{"formula": "MnFeIn", "sg": "Pnma", "xc": "HSE06 hybrid DFT", "remark": "doubtful: it relaxed to a cell whose proportions differ from the given one's by over 8%", "density of states within about 0.4 eV of the Fermi level [states/eV per atom]": 0.382, "spin polarisation near the Fermi level [%]": -30.61, "largest spin moment on one atom [μB]": 4.288}
{"formula": "ordered WSTe0.75Se0.25", "sg": "Cm", "case": "uniaxial [010] strain of -2.4%", "xc": "rev-vdW-DF2", "computed band gap [eV]": 0.00}
{"formula": "CsInZnSe2", "sg": "Cmme", "xc": "HSE06 hybrid DFT", "computed band gap [eV]": 0.52}
{"formula": "CoAg2Ni6Cu6", "sg": "Fmm2", "case": "under 2 GPa pressure", "xc": "DFT (PBEsol)", "longest distance from Ag to its first shell of neighbours [Å]": 2.691, "change in volume [%]": -1.081}
{"formula": "orthorhombic BaCu2Se2", "case": "-1.2% biaxial strain parallel to (001)", "xc": "r2SCAN meta-GGA", "mean electron effective mass [m_e]": 0.22}
{"formula": "NaBaAgHfS4", "sg": "I-4", "xc": "WC", "volume [Å³/atom]": 25.0}
{"formula": "SrYLuF8", "sg": "C2/m", "xc": "PET-MAD-S 1.6 (machine-learned potential)", "bulk modulus [GPa]": 91}
{"formula": "Ni7PtSn8", "sg": "P-3m1", "case": "-2.25% uniaxial strain along [1-100], other dimensions held", "xc": "HSE06 hybrid DFT", "computed band gap [eV]": 0.00}